Computed values

Task: estimate the r²SCAN result for CuIr2O6 (space group P321).
Answer: net spin moment 0.26 μB per atom